Computed values

Compound	Case	Functional	Remark	Result
Si(100)-(2×1), with one OH and one H on each dimer, and every OH on the same side of the row	band of the Si-O stretch of OH bonded to Hf and Si (one mode per cell) at the reacting site before the step O-H* + O-HfCl3* → (O)2HfCl2* + HCl (earlier: HfCl4 binds at O-H and loses Cl as HCl), 1.2 nm² cell	r2SCAN+rVV10	-	harmonic wavenumber 723 cm^-1; harmonic frequency with H replaced by D 701 cm^-1
α-cristobalite SiO2(101) surface with 4.9 single silanol groups per nm²	band of the umbrella of CH3 bonded to C (one mode per cell) at the reacting site after the step Hf-O-H* + ZnEt2 → Hf-O-ZnEt* + C2H6 (earlier: HfCl4 binds at O-H and loses Cl as HCl, then H2O replaces the grafted group's Cl with OH, releasing HCl (three times)), slab model with a cell area of 1.6 nm²	r2SCAN+rVV10	such values missed their lab check in r2SCAN+rVV10; the product may have lower forms	harmonic wavenumber 1388 cm^-1
(0001)-oriented β-Si3N4 with 6.0 NH2 and 6.0 NH surface species per nm²	band of the Si-N stretch of NH2 bonded to Si (mixed with the motion of the slab's own bonds; the lower in wavenumber of 2 such; one mode per cell) at the reacting site after the step N-H* + Hf(NEtMe)4 → N-Hf(NEtMe)3* + HNEtMe, slab model with a cell area of 1.5 nm²	rev-vdW-DF2	such values missed their lab check in r2SCAN+rVV10; the product may have lower forms; less sure, as it couples to atoms that were held	harmonic wavenumber 784 cm^-1
adsorbate-free Ru(0001)	band of the rock of CH3 bonded to Ru and Si (mixed with the rock of CH3 bonded to Si; the 3rd highest in wavenumber of 3 such; 3 modes per cell) at the reacting site after the step SiHMe3 → SiMe3* + H*, slab model with a cell area of 1.0 nm²	r2SCAN+rVV10	such values missed their lab check in r2SCAN+rVV10; the product may have lower forms	intensity-weighted ⟨ν̃_harm⟩ 711 cm^-1; harmonic frequency with H replaced by D 521 cm^-1
bare GaN(10-10) surface	band of the antisymmetric Ga-N stretch of N bonded to three Ga and Mo (mixed with the Ga-N stretch of N bonded to three Ga and Mo; the 2nd highest in wavenumber of 3 such; one mode per cell) at the reacting site after the step MoO2Cl2 → MoO2Cl* + Cl*, slab model with a cell area of 1.0 nm²	r2SCAN+rVV10	the product may have lower forms	harmonic wavenumber 544 cm^-1
4H-SiC	Al replacing Si neighboring interstitial C (Al(Si)–C(i)), 4H polytype, charge +3, Cs symmetry, local vibrational mode: the highest of 7 found about its light atoms, an asymmetric C-C-C stretch	r2SCAN meta-GGA	further local modes may be missing	harmonic wavenumber 1688 cm^-1; vibrational frequency in the harmonic approximation with the defect's C labelled as ¹³C rather than ¹²C 1645 cm^-1; harmonic frequency with one ¹²C atom 1.32 Å from the defect's C replaced by ¹³C 1673 cm^-1
adsorbate-free Mo(110)	band of the C-C stretch of CH bonded to two C and Co (the lower in wavenumber of 2 such; one mode per cell) at the reacting site after the step CoCp(CO)2 → Co(C5H5)(CO)* + CO*, slab model with a cell area of 1.1 nm²	r2SCAN+rVV10	such values missed their lab check in r2SCAN+rVV10; the product may have lower forms	harmonic wavenumber 1125 cm^-1; harmonic frequency with H replaced by D 1066 cm^-1
amorphous InGaZnO4 with 6.9 OH per nm²	band of the wag of CH2 bonded to C and O (mixed with the umbrella of CH3 bonded to C; 3 modes per cell) at the reacting site after the step O-H* + Si(OEt)4 → O-Si(OEt)3* + EtOH, 1.2 nm² cell	rev-vdW-DF2	such values missed their lab check in r2SCAN+rVV10; one small patch, and a learned potential made the glass; the product may have lower forms	intensity-weighted ⟨ν̃_harm⟩ 1362 cm^-1